Calculated properties

pair of neutral F and Tl atoms in vacuum, lowest state found, referenced to the free atoms by scalar-relativistic LDA (remark: not checked against measurements; lacks spin-orbit coupling, which matters here) -> interatomic potential at 1.5 Å 1.220 eV, interatomic potential at 1.6 Å -2.162 eV, interatomic potential at 1.8 Å -5.357 eV
pair of neutral P and Cu atoms in vacuum, lowest state found, referenced to the free atoms by scalar-relativistic LDA (remark: not checked against measurements) -> interatomic potential at 1.8 Å -2.607 eV, interatomic potential at 2 Å -3.217 eV
pair of neutral Xe and Ir atoms in vacuum, lowest state found, referenced to the free atoms by scalar-relativistic ωB97M-V (remark: not checked against measurements; lacks spin-orbit coupling, which matters here) -> interatomic potential at 2 Å 3.471 eV, interatomic potential at 2.2 Å 0.950 eV, interatomic potential at 2.4 Å 0.203 eV, interatomic potential at 2.6 Å 0.179 eV, interatomic potential at 2.8 Å 0.059 eV
an isolated pair of neutral Ni and Tc atoms, lowest electronic state found, relative to the separate atoms by scalar-relativistic MP2 (remark: not checked against measurements; less sure, as one determinant describes the pair poorly) -> interatomic potential at 0.8 Å 308.3 eV, interatomic potential at 0.9 Å 181.0 eV, interatomic potential at 1 Å 108.1 eV, interatomic potential at 1.1 Å 64.05 eV, interatomic potential at 1.2 Å 37.00 eV, interatomic potential at 1.8 Å -1.672 eV
an isolated pair of neutral Ne and Na atoms, lowest electronic state found, relative to the separate atoms by scalar-relativistic Hartree-Fock (remark: not checked against measurements) -> interatomic potential at 0.1 Å 8372.2 eV, interatomic potential at 0.125 Å 5878.8 eV, interatomic potential at 0.15 Å 4347.1 eV, interatomic potential at 0.2 Å 2633.2 eV, interatomic potential at 0.25 Å 1714.2 eV, interatomic potential at 0.3 Å 1150.5 eV
pair of neutral Cu and Hg atoms in vacuum, lowest state found, referenced to the free atoms by scalar-relativistic Hartree-Fock (remark: not checked against measurements) -> interatomic potential at 0.8 Å 482.3 eV, interatomic potential at 0.9 Å 297.1 eV, interatomic potential at 1 Å 188.3 eV, interatomic potential at 1.1 Å 122.1 eV, interatomic potential at 1.2 Å 80.36 eV, interatomic potential at 1.3 Å 52.20 eV
pair of neutral Be and Re atoms in vacuum, lowest state found, referenced to the free atoms by scalar-relativistic CCSD(T) (remark: not checked against measurements) -> interatomic potential at 0.15 Å 8809.8 eV, interatomic potential at 0.2 Å 4851.5 eV, interatomic potential at 0.25 Å 2948.7 eV, interatomic potential at 0.3 Å 1927.1 eV, interatomic potential at 0.35 Å 1314.3 eV, interatomic potential at 0.4 Å 918.9 eV
an isolated pair of neutral Sb and Ta atoms, lowest electronic state found, relative to the separate atoms by scalar-relativistic Hartree-Fock (remark: not checked against measurements) -> interatomic potential at 0.4 Å 8188.7 eV, interatomic potential at 0.45 Å 5642.6 eV, interatomic potential at 0.5 Å 4011.4 eV, interatomic potential at 0.6 Å 2185.5 eV, interatomic potential at 0.7 Å 1253.9 eV, interatomic potential at 0.8 Å 740.7 eV
pair of neutral Cl and As atoms in vacuum, lowest state found, referenced to the free atoms by scalar-relativistic ωB97M-V (remark: not checked against measurements) -> interatomic potential at 1.1 Å 63.26 eV, interatomic potential at 1.2 Å 40.21 eV, interatomic potential at 1.3 Å 24.58 eV, interatomic potential at 1.4 Å 14.19 eV, interatomic potential at 1.5 Å 7.380 eV, interatomic potential at 1.6 Å 2.991 eV
pair of neutral Mg and Se atoms in vacuum, lowest state found, referenced to the free atoms by scalar-relativistic CCSD(T) (remark: not checked against measurements) -> interatomic potential at 0.2 Å 7822.6 eV, interatomic potential at 0.25 Å 4917.8 eV, interatomic potential at 0.3 Å 3219.6 eV, interatomic potential at 0.35 Å 2182.2 eV, interatomic potential at 0.4 Å 1530.8 eV, interatomic potential at 0.45 Å 1111.3 eV
pair of neutral Ne and P atoms in vacuum, lowest state found, referenced to the free atoms by scalar-relativistic Hartree-Fock (remark: not checked against measurements) -> interatomic potential at 1.4 Å 7.674 eV, interatomic potential at 1.5 Å 6.004 eV, interatomic potential at 1.6 Å 4.898 eV, interatomic potential at 1.8 Å 3.337 eV, interatomic potential at 2 Å 1.925 eV, interatomic potential at 2.2 Å 1.078 eV
pair of neutral Be and Ge atoms in vacuum, lowest state found, referenced to the free atoms by scalar-relativistic PBE0 (remark: not checked against measurements) -> interatomic potential at 1.4 Å 5.471 eV, interatomic potential at 1.5 Å 3.013 eV, interatomic potential at 1.6 Å 1.268 eV, interatomic potential at 1.8 Å -0.669 eV, interatomic potential at 2 Å -1.393 eV
pair of neutral Zn and Ta atoms in vacuum, lowest state found, referenced to the free atoms by scalar-relativistic LDA (remark: not checked against measurements; lacks spin-orbit coupling, which matters here) -> interatomic potential at 1 Å 155.5 eV, interatomic potential at 1.1 Å 96.80 eV, interatomic potential at 1.2 Å 60.95 eV, interatomic potential at 1.3 Å 38.85 eV, interatomic potential at 1.4 Å 25.04 eV, interatomic potential at 1.5 Å 16.23 eV
pair of neutral Ag and Ta atoms in vacuum, lowest state found, referenced to the free atoms by scalar-relativistic LDA (remark: not checked against measurements; lacks spin-orbit coupling, which matters here) -> interatomic potential at 1.1 Å 148.7 eV, interatomic potential at 1.2 Å 93.27 eV, interatomic potential at 1.3 Å 58.52 eV, interatomic potential at 1.4 Å 36.59 eV, interatomic potential at 1.5 Å 22.65 eV, interatomic potential at 1.6 Å 13.72 eV
an isolated pair of neutral Cr and Br atoms, lowest electronic state found, relative to the separate atoms by scalar-relativistic Hartree-Fock (remark: not checked against measurements) -> interatomic potential at 0.6 Å 790.9 eV, interatomic potential at 0.7 Å 482.7 eV, interatomic potential at 0.8 Å 301.3 eV, interatomic potential at 0.9 Å 189.6 eV, interatomic potential at 1 Å 121.0 eV, interatomic potential at 1.1 Å 78.55 eV
pair of neutral Mg and Ru atoms in vacuum, lowest state found, referenced to the free atoms by scalar-relativistic LDA (remark: not checked against measurements) -> interatomic potential at 0.5 Å 1019.8 eV, interatomic potential at 0.6 Å 569.5 eV, interatomic potential at 0.7 Å 343.2 eV, interatomic potential at 0.8 Å 216.7 eV, interatomic potential at 0.9 Å 138.4 eV, interatomic potential at 1 Å 87.75 eV
pair of neutral Ar and Y atoms in vacuum, lowest state found, referenced to the free atoms by scalar-relativistic r2SCAN (remark: not checked against measurements) -> interatomic potential at 1.2 Å 65.06 eV, interatomic potential at 1.3 Å 45.33 eV, interatomic potential at 1.4 Å 31.79 eV, interatomic potential at 1.5 Å 22.39 eV, interatomic potential at 1.6 Å 15.76 eV, interatomic potential at 1.8 Å 7.720 eV
pair of neutral Si and Tl atoms in vacuum, lowest state found, referenced to the free atoms by scalar-relativistic LDA (remark: not checked against measurements) -> interatomic potential at 0.25 Å 10533.3 eV, interatomic potential at 0.3 Å 6758.8 eV, interatomic potential at 0.35 Å 4558.4 eV, interatomic potential at 0.4 Å 3180.5 eV, interatomic potential at 0.45 Å 2265.8 eV, interatomic potential at 0.5 Å 1645.8 eV
pair of neutral Cu and Br atoms in vacuum, lowest state found, referenced to the free atoms by scalar-relativistic Hartree-Fock (remark: not checked against measurements) -> interatomic potential at 0.6 Å 899.2 eV, interatomic potential at 0.7 Å 526.8 eV, interatomic potential at 0.8 Å 296.8 eV, interatomic potential at 0.9 Å 170.6 eV, interatomic potential at 1 Å 102.0 eV, interatomic potential at 1.1 Å 62.87 eV
an isolated pair of neutral Sc and Bi atoms, lowest electronic state found, relative to the separate atoms by scalar-relativistic r2SCAN (remark: not checked against measurements) -> interatomic potential at 0.7 Å 776.3 eV, interatomic potential at 0.8 Å 475.1 eV, interatomic potential at 0.9 Å 304.0 eV, interatomic potential at 1 Å 201.1 eV
pair of neutral Cs and Hf atoms in vacuum, lowest state found, referenced to the free atoms by scalar-relativistic LDA (remark: not checked against measurements) -> interatomic potential at 0.9 Å 473.9 eV, interatomic potential at 1 Å 304.9 eV, interatomic potential at 1.1 Å 200.1 eV
an isolated pair of neutral S and Hg atoms, lowest electronic state found, relative to the separate atoms by scalar-relativistic LDA (remark: not checked against measurements) -> interatomic potential at 2.2 Å -1.341 eV, interatomic potential at 2.4 Å -1.106 eV
pair of neutral Ba and W atoms in vacuum, lowest state found, referenced to the free atoms by scalar-relativistic Hartree-Fock (remark: not checked against measurements; lacks spin-orbit coupling, which matters here) -> interatomic potential at 2 Å 7.133 eV, interatomic potential at 2.2 Å 4.036 eV, interatomic potential at 2.4 Å 2.414 eV, interatomic potential at 2.6 Å 1.240 eV
pair of neutral V and Cr atoms in vacuum, lowest state found, referenced to the free atoms by scalar-relativistic Hartree-Fock (remark: not checked against measurements) -> interatomic potential at 1.1 Å 37.26 eV, interatomic potential at 1.2 Å 24.96 eV, interatomic potential at 1.3 Å 17.27 eV, interatomic potential at 1.4 Å 12.23 eV, interatomic potential at 1.5 Å 8.963 eV, interatomic potential at 1.6 Å 6.689 eV